{"formula": "La3Pt2", "sg": "R-3", "case": "Sr substituting for La (10-fold site), 1 in 18", "xc": "DFT (PBEsol)", "near-Fermi-level density of states (DOS, window half-width ≈ 0.4 eV) [states/eV per atom]": 0.927}
{"formula": "TiCo6Sn6", "sg": "P6/mmm", "case": "(10-11) surface, 12.0 Å film", "xc": "DFT (PBEsol)", "near-Fermi-level density of states (DOS, window half-width ≈ 0.2 eV) [states/eV per atom]": 1.009, "spin polarisation near the Fermi level [%]": -17.14, "maximum atom-resolved spin moment [μB]": 1.042}
{"formula": "triclinic Rh2MnSe6", "sg": "P-1", "xc": "HSE06 hybrid DFT", "maximum atom-resolved spin moment [μB]": 3.504}
{"formula": "monoclinic ScHf5C6", "sg": "C2/m", "xc": "r2SCAN meta-GGA", "a-axis length [Å]": 5.691, "b [Å]": 9.847, "length of lattice vector c [Å]": 5.682, "mass density [g/cc]": 11.17, "mean nearest-neighbour (NN) spacing [Å]": 2.307, "angle β between the conventional lattice vectors a and c [degrees]": 109.5}
{"formula": "tetragonal V2CrCo", "sg": "P4/mmm", "case": "(110) surface, 6.1-Å-thick slab", "xc": "DFT (PBEsol)", "magnetic moment [μB/atom]": 0.16}
{"formula": "orthorhombic MgZrN2", "sg": "Pnma", "xc": "PET-OMat-S (machine-learned potential)", "atomic volume [Å3/atom]": 13.5}
{"formula": "tetragonal AgCu2Al4", "sg": "I4mm", "case": "(100) surface, 4.1-Å-thick slab", "xc": "v2-sregTM", "remark": "doubtful: the cell's symmetry or starting geometry may have kept it from a lower structure", "near-Fermi-level density of states (DOS, window half-width ≈ 0.2 eV) [states/eV per atom]": 0.358}
{"formula": "triclinic InTaOBr4", "sg": "P1", "case": "neutral missing Br atom (v_Br) (site 1 of 2), 28-atom host supercell", "xc": "vdW-DF-cx", "calculated widest gap in the density of states around EF [eV]": 1.070, "calculated energy separation between the highest filled and lowest empty states [eV]": 0.000}
{"formula": "tetragonal Hf2RhAu3", "sg": "P4mm", "case": "Hf-site Sc (Sc_Hf) (next to 6 Au and 4 Rh), 1 out of 8", "xc": "r2SCAN meta-GGA", "near-Fermi-level density of states (DOS, window half-width ≈ 0.4 eV) [states/eV per atom]": 0.406}
{"formula": "cubic Hf4Ru7Si6", "sg": "Im-3m", "xc": "WC", "near-Fermi-level density of states (DOS, window half-width ≈ 0.4 eV) [states/eV per atom]": 0.646}
{"formula": "monoclinic BaIrO3", "sg": "C2/m", "case": "O-site Cl (Cl_O) (site 1 of 6), 1 out of 18", "xc": "DFT (PBEsol)", "near-Fermi-level density of states (DOS, window half-width ≈ 0.4 eV) [states/eV per atom]": 0.470, "spin polarisation near the Fermi level [%]": -2.43, "net spin magnetic moment per cell [μB]": 0.507, "maximum atom-resolved spin moment [μB]": 0.207}
{"formula": "hexagonal Ti6AuAs2", "sg": "P-62m", "case": "(10-10) surface, 6.1-Å-thick slab", "xc": "DFT (PBEsol)", "near-Fermi-level density of states (DOS, window half-width ≈ 0.2 eV) [states/eV per atom]": 1.662}
{"formula": "monoclinic La2AuP2O", "sg": "C2/m", "case": "(110) surface, 8.0-Å-thick slab", "xc": "HSEsol+SOC", "EA [eV]": 2.45}
{"formula": "tetragonal TiTaW6", "sg": "P4/mmm", "case": "Ta-site vanadium, 1 out of 4", "xc": "HSE06 hybrid DFT", "near-Fermi-level density of states (DOS, window half-width ≈ 0.4 eV) [states/eV per atom]": 0.507}
{"formula": "Zr5TiSi4", "sg": "P4/m", "xc": "r2SCAN meta-GGA", "mass density [g/cc]": 5.620, "mean nearest-neighbour (NN) spacing [Å]": 2.623, "a-axis length [Å]": 6.988, "length of lattice vector c [Å]": 3.729, "average distance between Ti and its 4 nearest neighbours [Å]": 2.743, "average distance between Zr and its 4 nearest neighbours [Å]": 2.768}
{"formula": "trigonal Pd2SbTe3", "sg": "P-3", "case": "Sb-site Sn (Sn_Sb), 1 out of 6", "xc": "LAK", "near-Fermi-level density of states (DOS, window half-width ≈ 0.4 eV) [states/eV per atom]": 0.434}